Calculated properties

1. isolated neutral He–Y atom pair, lowest electronic state found, relative to the separated-atom limit: scalar-relativistic MP2 (remark: not checked against measurements) interaction energy (0.7 Å apart) 77.77 eV, interaction energy (0.8 Å apart) 50.68 eV, interaction energy (0.9 Å apart) 34.15 eV, interaction energy (1 Å apart) 23.36 eV, interaction energy (1.1 Å apart) 16.00 eV, interaction energy (1.2 Å apart) 10.91 eV
2. isolated neutral H–Zn atom pair, lowest electronic state found, relative to the separated-atom limit: scalar-relativistic CCSD(T) (remark: not checked against measurements) interaction energy (0.6 Å apart) 36.33 eV, interaction energy (0.7 Å apart) 21.63 eV, interaction energy (0.8 Å apart) 12.89 eV, interaction energy (0.9 Å apart) 7.442 eV, interaction energy (1 Å apart) 4.004 eV, interaction energy (1.1 Å apart) 1.845 eV
3. isolated neutral Cu–Cd atom pair, lowest electronic state found, relative to the separated-atom limit: scalar-relativistic PBE0 (remark: not checked against measurements) interaction energy (0.7 Å apart) 631.0 eV, interaction energy (0.8 Å apart) 384.1 eV, interaction energy (0.9 Å apart) 241.9 eV, interaction energy (1 Å apart) 154.9 eV, interaction energy (1.1 Å apart) 99.91 eV, interaction energy (1.2 Å apart) 63.90 eV
4. isolated neutral Y–Lu atom pair, lowest electronic state found, relative to the separated-atom limit: scalar-relativistic ωB97M-V (remark: not checked against measurements) interaction energy (0.35 Å apart) 9372.7 eV, interaction energy (0.4 Å apart) 6414.8 eV, interaction energy (0.45 Å apart) 4522.4 eV, interaction energy (0.5 Å apart) 3228.5 eV, interaction energy (0.6 Å apart) 1681.7 eV, interaction energy (0.7 Å apart) 947.1 eV